Simulation summary

With PBEsol, we obtain for the band of the O-H stretch of hydrogen-bonded OH bonded to Ga and In (one mode per cell) at the reacting site before the step O-H* + AlMe3 → O-AlMe2* + CH4 on amorphous InGaZnO4 surface model (OH coverage = 6.9 nm⁻²) (cell covering 1.2 square nanometres) (remark: not checked against measurements; one small patch, and a learned potential made the glass) an integrated IR absorption intensity per cell, polarised along the surface normal of 8.9 km/mol.
Calculations on the band of the symmetric P-H stretch of PH2 bonded to Si (one mode per cell) at the reacting site after the step PH3(g) → PH2* + H* (at the two atoms of one dimer (bare Si and bare Si)) on clean 2×1-reconstructed Si0.75Ge0.25(001) surface (cell covering 2.4 square nanometres) with PBEsol (remark: not checked against measurements; the product may have lower forms; rough, from few k-points) yield an infrared intensity per cell, sum of the two in-plane polarizations of 12 km/mol.
Calculations on the band of the C-C stretch of CH2 bonded to two C (mixed with the bend of CH bonded to two C and Ru; C-C stretch of CH bonded to two C and Ru; one mode per cell) at the reacting site after the step Ru(chd)(CO)3 → Ru(chd)(CO)2* + CO (chd = 1,3-cyclohexadiene) on β-Si3N4(0001) with 6.0 NH2 and 6.0 NH per nm² (1.5 nm² cell) with r²SCAN+rVV10 (remark: not checked against measurements; the product may have lower forms) yield an integrated IR absorption intensity per cell, polarised along the surface normal of 0.3 km/mol.
Calculations on the band of the Hf-Cl stretch of Cl bonded to Hf (one mode per cell) at the reacting site before the step O-HfCl3* + H2O → O-HfCl2(OH)* + HCl (earlier: HfCl4 binds at O-H and loses Cl as HCl) on hydroxylated monoclinic ZrO2(-111), with 4.5 bridging OH per nm² (1.3 nm² cell) with PBEsol (remark: not checked against measurements; less sure, as it couples to atoms that were held) yield an integrated IR absorption intensity per cell, polarised along the surface normal of 8.5 km/mol.